Calculated properties

r²SCAN (on a learned potential's structures, which DFT didn't relax again where its forces were small, with any size correction from that potential's own relaxations) run on yttrium titanium oxide Y2Ti2O7 [#12], ion: O, by: vacancy, directions: 1 finished: diffusion barrier of oxygen vacancies along the easiest route = 1.68 eV
r²SCAN (on a learned potential's structures, which DFT didn't relax again where its forces were small, with any size correction from that potential's own relaxations) run on β-B2O3, ion: O, by: vacancy, directions: 1 finished: diffusion barrier of oxygen vacancies along the easiest route = 2.47 eV